Computed values

Within r2SCAN+rVV10, Ba6AsN2Br3 (C2/m) is found to have a calculated smallest valence-to-conduction band separation at the same k-point of 1.41 eV.
the sodium manganese protactinium selenide NaMnPaSe4 (Imma) was studied in HSE06, where its calculated smallest valence-to-conduction band separation at the same k-point equals 2.01 eV and its calculated band gap in the presence of spin-orbit coupling equals 1.78 eV.